Computed values

- CoSi2, A step (close-packed, with a square microfacet) on the (111) surface, fluorite structure, unreconstructed, terrace ending in a whole Si-Co-Si layer, one layer high, from the vicinal (223) surface with terraces 15.2 Å wide, third lowest-energy edge termination in PBEsol at midway chemical potentials, whose least coordinated atom is Co with 4 neighbours, with 1 fewer Si atom per period than the crystal and its terraces would have: RPBE on rescaled PBEsol geometries (remark: such dipoles came out smaller than the few measured ones) dipole moment per step-edge period μ_step (positive for a work function decrease) 0.625 D
- Co [P63/mmc], open step along [1-100] on the (0001) surface, unreconstructed, one layer high, from the vicinal (11-28) surface with terraces 4.9 Å wide, mean of two alternating steps: LDA on rescaled PBEsol geometries (remark: such dipoles came out smaller than the few measured ones) dipole moment per step-edge period μ_step (positive for a work function decrease) 0.340 D
- NiAl [Pm-3m, #221], [1-10]-oriented step edge on the (110) face, unreconstructed, one layer high, from the vicinal (4 4 -1) surface with terraces 11.4 Å wide, lowest-energy edge termination in PBEsol at midway chemical potentials, whose least coordinated atom is Al with 7 neighbours, with 0.5 more Al atoms per period than the crystal and its terraces would have: PBEsol (remark: such dipoles came out smaller than the few measured ones) dipole moment per step-edge period μ_step (positive for a work function decrease) 0.223 D
- Cu [Fm-3m, #225], B step edge (close-packed, triangular microfacet) on the (111) face, unreconstructed, one layer high, from the vicinal (331) surface with terraces 5.1 Å wide: RPBE on rescaled PBEsol geometries (remark: such dipoles came out smaller than the few measured ones) dipole moment per step-edge period μ_step (positive for a work function decrease) 0.128 D
- RuAl [Pm-3m, #221], [011]-oriented step edge on the aluminum-terminated (100) face, unreconstructed, one layer high, from the vicinal (3 -1 1) surface with terraces 6.3 Å wide, third lowest-energy edge termination in PBEsol at midway chemical potentials, whose least coordinated atom is Al with 7 neighbours, with 1 fewer Al atom per period than the crystal and its terraces would have: RPBE on rescaled PBEsol geometries (remark: such dipoles came out smaller than the few measured ones) dipole moment per step-edge period μ_step (positive for a work function decrease) -0.821 D
- TiN [Fm-3m, #225], [011]-oriented step edge on the (100) face, unreconstructed, one layer high, from the vicinal (3 -1 1) surface with terraces 4.5 Å wide, lowest-energy edge termination in PBEsol at midway chemical potentials, whose least coordinated atom is N with 3 neighbours, with 0.5 more N atoms per period than the crystal and its terraces would have: PBEsol (remark: such dipoles came out smaller than the few measured ones) dipole moment per step-edge period μ_step (positive for a work function decrease) -0.598 D
- WSi₂, [1-11]-oriented step edge on the (110) face, C11b structure, unreconstructed, one layer high, from the vicinal (3 2 -1) surface with terraces 9.8 Å wide, lowest-energy edge termination in PBEsol at midway chemical potentials, whose least coordinated atom is Si with 5 neighbours, stoichiometric: r²SCAN+rVV10 on rescaled PBEsol geometries (remark: such dipoles came out smaller than the few measured ones) dipole moment per step-edge period μ_step (positive for a work function decrease) -0.265 D
- Ru [P63/mmc], close-packed steps (A and B in turn) on the (0001) surface, unreconstructed, one layer high, from the vicinal (01-19) surface with terraces 10.5 Å wide, mean of two alternating steps: PBEsol (remark: such dipoles came out smaller than the few measured ones) dipole moment per step-edge period μ_step (positive for a work function decrease) 0.199 D
- Ir [Fm-3m, #225], B step edge (close-packed, triangular microfacet) on the (111) face, unreconstructed, one layer high, from the vicinal (553) surface with terraces 10.2 Å wide: RPBE on rescaled PBEsol geometries (remark: such dipoles came out smaller than the few measured ones) dipole moment per step-edge period μ_step (positive for a work function decrease) 0.211 D
- W [Im-3m, #229], [1-10]-oriented step edge on the (110) face, unreconstructed, one layer high, from the vicinal (3 3 -2) surface with terraces 4.7 Å wide: LDA on rescaled PBEsol geometries (remark: such dipoles came out smaller than the few measured ones) dipole moment per step-edge period μ_step (positive for a work function decrease) 0.365 D
- MoSi₂, [001]-oriented step edge on the (110) face, C11b structure, unreconstructed, one layer high, from the vicinal (310) surface with terraces 4.5 Å wide: PBEsol (remark: such dipoles came out smaller than the few measured ones) dipole moment per step-edge period μ_step (positive for a work function decrease) -0.382 D
- NiSi₂, {100}-microfaceted close-packed step (A step) on the (111) surface, fluorite structure, unreconstructed, terrace ending in a whole Si-Ni-Si layer, one layer high, from the vicinal (113) surface with terraces 5.5 Å wide, second lowest-energy edge termination in PBEsol at midway chemical potentials, whose least coordinated atom is Si with 5 neighbours, with 1 more Si atom per period than the crystal and its terraces would have: RPBE on rescaled PBEsol geometries (remark: such dipoles came out smaller than the few measured ones) dipole moment per step-edge period μ_step (positive for a work function decrease) -0.108 D
- Rh [Fm-3m, #225], non-close-packed step running along [11-2] on the (111) surface, unreconstructed, one layer high, from the vicinal (465) surface with terraces 13.3 Å wide: r²SCAN+rVV10 on rescaled PBEsol geometries (remark: run without spin, though a magnetic state lies lower; such dipoles came out smaller than the few measured ones) dipole moment per step-edge period μ_step (positive for a work function decrease) 0.378 D
- Ta [Im-3m, #229], [001]-oriented step edge on the (110) face, unreconstructed, one layer high, from the vicinal (310) surface with terraces 4.6 Å wide: RPBE on rescaled PBEsol geometries (remark: such dipoles came out smaller than the few measured ones) dipole moment per step-edge period μ_step (positive for a work function decrease) 0.441 D
- Al₃Sc, {100}-microfaceted close-packed step (A step) on the (111) surface, L12 structure, unreconstructed, one layer high, from the vicinal (223) surface with terraces 11.6 Å wide, lowest-energy edge termination in PBEsol at midway chemical potentials, whose least coordinated atom is Sc with 7 neighbours, with 0.33 more Sc atoms per period than the crystal and its terraces would have: PBEsol (remark: such dipoles came out smaller than the few measured ones) dipole moment per step-edge period μ_step (positive for a work function decrease) 0.538 D
- Al [Fm-3m, #225], [011]-oriented step edge on the (100) face, unreconstructed, one layer high, from the vicinal (7 -1 1) surface with terraces 9.9 Å wide: LDA on rescaled PBEsol geometries (remark: such dipoles came out smaller than the few measured ones) dipole moment per step-edge period μ_step (positive for a work function decrease) 0.040 D
- Mo [Im-3m, #229], [001]-oriented step edge on the (110) face, unreconstructed, one layer high, from the vicinal (320) surface with terraces 11.1 Å wide: LDA on rescaled PBEsol geometries (remark: such dipoles came out smaller than the few measured ones) dipole moment per step-edge period μ_step (positive for a work function decrease) 0.240 D